First-principles data

compound	space group	system	functional	remark	result
Cu3Au-type VIr3	-	substitutional indium on the vanadium site, 1 out of 8	rev-vdW-DF2	-	electronic DOS in a window of about ±0.4 eV centered on the Fermi energy 0.644 states/eV per atom
Pt2Te3	R-3c	-	hybrid DFT (HSE06)	-	electronic DOS in a window of about ±0.4 eV centered on the Fermi energy 0.405 states/eV per atom
HfZr3V4C6N2	Pm	-	PET-OMAD-S (machine-learned potential)	-	transverse sound velocity vt of the polycrystalline aggregate 4.788 km/s; Debye temperature from elastic wave velocities 723.3 K
La5CoAu2	Pbam	(010) surface, 12.4 Å film	DFT (PBEsol)	-	work function φ 2.75 eV
Mo4Cr5	I4/mmm	neutral molybdenum vacancy, supercell size: 27 atoms	DFT (r2SCAN)	-	electronic DOS in a window of about ±0.4 eV centered on the Fermi energy 0.752 states/eV per atom
Sn4Cd3HgSe8	R3m	-	SCAN0	-	computed energy gap 1.64 eV
V2MnBr6	C2/m	neutral manganese on the vanadium site, supercell size: 27 atoms	r²SCAN+rVV10	not the ground state	average outward movement of the atoms coordinating the defect site 0.038 Å; greatest distance moved by any host atom 0.039 Å
La3MnGaSe7	P63	neutral gallium on the lanthanum site, relative to the pure elements, supercell of 24 atoms	DFT (PBEsol)	not the ground state	energy of formation 5.10 eV
Fe5Ni6Si	C2/m	neutral Fe vacancy (next to 3 Fe, 8 Ni and 1 Si), 24-atom cell, from the pure elements	hybrid DFT (HSE06)	doubtful: it includes the strain energy of another functional's geometry	energy of formation 1.47 eV
Zr5Co2Ga	I4/mcm	substitutional lead on the gallium site, 1 out of 4	DFT (r2SCAN)	-	energy of substitution 0.58 eV
SrCu2As2	-	(100) film, ~11 Å thick, indexed on the ordered crystal's axes	DFT-LDA	-	work function φ 4.17 eV
In2Al5Sb7	I-4m2	neutral antimony vacancy (site 4 of 4), relative to the pure elements, supercell of 28 atoms	DFT (r2SCAN)	-	energy of formation 3.45 eV
half-Heusler ScNiSb	F-43m	-	DFT (r2SCAN)	-	mean atomic volume 18.8 Å^3/atom
Ti4SiC2S	P-6m2	substitutional phosphorus on the carbon site, 1 out of 8	DFT-LDA	doubtful: it includes the strain energy of another functional's geometry	energy of substitution 0.93 eV
Pb4Cd3SeTe6	P-1	substitutional gallium on the cadmium site (site 2 of 2), 1 out of 6	hybrid DFT (HSE06)	doubtful: it includes the strain energy of another functional's geometry	energy of substitution 0.68 eV
SrYCuSe3	P21/m	-	PET-OMat-S (machine-learned potential)	without LO-TO splitting	highest Γ-point phonon frequency 200 cm^-1